Calculated properties

| Compound | Symmetry | Case | Functional | Remark | Result |
|---|---|---|---|---|---|
| CuAu-I ordered In₀.₅Ga₀.₅As | P-4m2 | defect pair of interstitial H and the In vacancy (Hᵢ–V_In), In and Ga in alternate (001) planes (the real alloy is mostly random), charge -2, Cs symmetry, local vibrational mode: the 2nd highest of 3, a bend or wag of H across its bond to As | HSE06 at r2SCAN's lattice | - | ω_harm (64-site cell, 1 k-point) 589 1/cm |
| amorphous SiO₂ surface model (OH coverage = 4.1 nm⁻²) | - | band of the bend of CH bonded to two C and Ru (mixed with the C-C stretch of CH bonded to two C and Ru; the 2nd highest in wavenumber of 3 such; 3 modes per cell) at the reacting site before the step O-H* + O-Ru(EtCp)* → (O)2Ru* + EtCpH (earlier: Ru(EtCp)(dmpd) binds at O-H and loses dmpd as Hdmpd; dmpd = 2,4-dimethylpentadienyl), 1.5 nm² cell | rev-vdW-DF2 | such values missed their lab check in r2SCAN+rVV10; one small patch, and a learned potential made the glass | intensity-weighted average harmonic wavenumber 1024 1/cm |
| hydroxyl-terminated α-Al₂O₃(0001) (15.3 μ-OH/nm²) | - | band of the O-H stretch of weakly hydrogen-bonded OH bonded to two Al (2 modes per cell) at the reacting site before the step O-H* + O-HfCl3* → (O)2HfCl2* + HCl (earlier: HfCl4 binds at O-H and loses Cl as HCl), 1.4 nm² cell | PBEsol | such values missed their lab check in r2SCAN+rVV10 | intensity-weighted average harmonic wavenumber 3554 1/cm |
| zinc telluride | - | defect pair of the Zn vacancy and Zn-site Al (V_Zn–Al_Zn), charge -1, Cs symmetry, local vibrational mode: the 3rd highest of 3 | RPBE at r2SCAN's lattice | - | ω_harm (64-site cell, 1 k-point) 291 1/cm |
| aminated monoclinic HfO₂(001) with 3.8 bridging NH₂ and 3.8 bridging OH per nm² | - | band of the antisymmetric Hf-O stretch of OH bonded to two Hf (4 modes per cell), 1.1 nm² cell | PBEsol | such values missed their lab check in r2SCAN+rVV10; less sure, as it couples to atoms that were held | intensity-weighted average harmonic wavenumber 506 1/cm |
| bare AlN(10-10) surface | - | band of the symmetric C-H stretch of CH3 bonded to N (6 modes per cell) at the reacting site after the step Hf(NMe2)4 → Hf(NMe2)3* + NMe2*, 0.9 nm² cell | PBEsol | the product may have lower forms | intensity-weighted average harmonic wavenumber 2863 1/cm |
| (0001) face of beta-Si₃N₄ carrying 6.0 OH sites and 6.0 NH sites per nm² | - | band of the antisymmetric Si-O stretch of O bonded to two Si (one mode per cell) at the reacting site after the step O-H* + SiMe3(NMe2) → O-SiMe3* + HNMe2, 1.5 nm² cell | r2SCAN+rVV10 | such values missed their lab check in r2SCAN+rVV10; the product may have lower forms | ω_harm 1054 1/cm; harmonic wavenumber after deuteration (H → D) 1051 1/cm |
| wurtzite GaN | P63mc | Ca on Ga's site next to S on N's site, charge 0, C3v symmetry, local vibrational mode: the highest of 2, 2-fold degenerate, in a phonon gap | PBEsol at r2SCAN's lattice | its lab check passed, but had no case like this | harmonic vibrational wavenumber 402 1/cm |
| gallium arsenide | - | defect pair of As-site O and a Ga antisite on the As site (O_As–Ga_As), charge +1, C1 symmetry, local vibrational mode: the highest of 2 | RPBE at r2SCAN's lattice | the ground state's spin is unsure; the cell may be too small | ω_harm (64-site cell, 1 k-point) 426 1/cm |
| bare Al(111) | - | band of the bend of CH bonded to two C and Ru (mixed with the bend of CH bonded to two C; the 3rd highest in wavenumber of 6 such; 3 modes per cell) at the reacting site after the step RuCp2 → Ru(C5H5)* + C5H5*, 1.1 nm² cell | r2SCAN+rVV10 | such values missed their lab check in r2SCAN+rVV10; the product may have lower forms | intensity-weighted average harmonic wavenumber 1065 1/cm |
| clean Si₀.₅Ge₀.₅(001)-2×1 | - | band of the Si-H stretch of SiH bonded to two Ge and Si (one mode per cell) at the reacting site after the step Si2H6(g) → Si2H5* + H* (at the two atoms of one dimer (bare Si and bare Si)), 2.5 nm² cell | PBEsol | the product may have lower forms | ω_harm 2085 1/cm |
| (2×1) reconstruction of clean Si(001) | - | band of the wag of SiH2 bonded to C and Si (mixed with the umbrella of SiH3 bonded to Si; one mode per cell) at the reacting site after the step Si2H6(g) → Si2H5* + H* (at the two atoms of one dimer (bare Si and bare C)), 2.4 nm² cell | rev-vdW-DF2 | the product may have lower forms | ω_harm 718 1/cm |